Computed values

gaseous CF3CH2I, name: 1,1,1-trifluoro-2-iodoethane / binary-encounter-Bethe (BEB) theory on Hartree-Fock orbitals with an ωB97M-V threshold (remark: not checked against measurements) / σ_max (total electron-impact ionization) 11.1 Å² / E(σ_max) for electron-impact ionization 82 eV
gaseous GeMe3F, name: fluorotrimethylgermane / binary-encounter-Bethe (BEB) theory on Hartree-Fock orbitals with an ωB97M-V threshold (remark: not checked against measurements) / σ_max (total electron-impact ionization) 12.5 Å² / E(σ_max) for electron-impact ionization 78 eV
gaseous As(NH2), name: amidoarsenic / binary-encounter-Bethe (BEB) theory on Hartree-Fock orbitals with an ωB97M-V threshold (remark: not checked against measurements; a ground state's spin is unsure) / σ_max (total electron-impact ionization) 6.69 Å² / E(σ_max) for electron-impact ionization 62 eV
gaseous BH(NHMe)2, name: bis(methylamino)borane / binary-encounter-Bethe (BEB) theory on Hartree-Fock orbitals with an ωB97M-V threshold (remark: not checked against measurements) / σ_max (total electron-impact ionization) 12.4 Å² / E(σ_max) for electron-impact ionization 76 eV
gaseous RuOCl3, name: trichlorooxoruthenium / binary-encounter-Bethe (BEB) theory on Hartree-Fock orbitals with an ωB97M-V threshold (remark: not checked against measurements; Hartree-Fock's electronic state may differ from DFT's) / σ_max (total electron-impact ionization) 13.7 Å² / E(σ_max) for electron-impact ionization 80 eV
gaseous BH2I, name: iodoborane / binary-encounter-Bethe (BEB) theory on Hartree-Fock orbitals with an ωB97M-V threshold (remark: not checked against measurements) / σ_max (total electron-impact ionization) 7.90 Å² / E(σ_max) for electron-impact ionization 58 eV
gaseous ZrH(NHMe)3, name: hydridotris(methylamido)zirconium / binary-encounter-Bethe (BEB) theory on Hartree-Fock orbitals with an ωB97M-V threshold (remark: not checked against measurements; Hartree-Fock's electronic state may differ from DFT's) / σ_max (total electron-impact ionization) 20.3 Å² / E(σ_max) for electron-impact ionization 76 eV
gaseous CF2I2, name: difluorodiiodomethane / binary-encounter-Bethe (BEB) theory on Hartree-Fock orbitals with an ωB97M-V threshold (remark: not checked against measurements) / σ_max (total electron-impact ionization) 12.6 Å² / E(σ_max) for electron-impact ionization 68 eV
gaseous SiCl2(OMe), name: dichloro(methoxo)silicon / binary-encounter-Bethe (BEB) theory on Hartree-Fock orbitals with an ωB97M-V threshold (remark: not checked against measurements) / σ_max (total electron-impact ionization) 12.7 Å² / E(σ_max) for electron-impact ionization 75 eV
gaseous Pb(OH)2, name: dihydroxolead / binary-encounter-Bethe (BEB) theory on Hartree-Fock orbitals with an ωB97M-V threshold (remark: not checked against measurements; too low, as an outer core shell is left out) / σ_max (total electron-impact ionization) 7.34 Å² / E(σ_max) for electron-impact ionization 79 eV
gaseous Ti(NH2)2, name: diamidotitanium / binary-encounter-Bethe (BEB) theory on Hartree-Fock orbitals with an ωB97M-V threshold (remark: not checked against measurements; Hartree-Fock's electronic state may differ from DFT's) / σ_max (total electron-impact ionization) 9.46 Å² / E(σ_max) for electron-impact ionization 74 eV
gaseous CF2Br2, name: dibromodifluoromethane / binary-encounter-Bethe (BEB) theory on Hartree-Fock orbitals with an ωB97M-V threshold (remark: not checked against measurements) / σ_max (total electron-impact ionization) 10.3 Å² / E(σ_max) for electron-impact ionization 80 eV
gaseous SiMe2I2, name: diiododimethylsilane / binary-encounter-Bethe (BEB) theory on Hartree-Fock orbitals with an ωB97M-V threshold (remark: not checked against measurements) / σ_max (total electron-impact ionization) 18.9 Å² / E(σ_max) for electron-impact ionization 60 eV
gaseous WO2H2, name: dihydridodioxotungsten / binary-encounter-Bethe (BEB) theory on Hartree-Fock orbitals with an ωB97M-V threshold (remark: not checked against measurements; Hartree-Fock's electronic state may differ from DFT's) / σ_max (total electron-impact ionization) 7.22 Å² / E(σ_max) for electron-impact ionization 89 eV
gaseous ZnMe(OH), name: hydroxo(methyl)zinc / binary-encounter-Bethe (BEB) theory on Hartree-Fock orbitals with an ωB97M-V threshold (remark: not checked against measurements) / σ_max (total electron-impact ionization) 7.49 Å² / E(σ_max) for electron-impact ionization 87 eV
gaseous InH3(py), name: trihydrido(pyridine)indium / binary-encounter-Bethe (BEB) theory on Hartree-Fock orbitals with an ωB97M-V threshold (remark: not checked against measurements) / σ_max (total electron-impact ionization) 16.8 Å² / E(σ_max) for electron-impact ionization 75 eV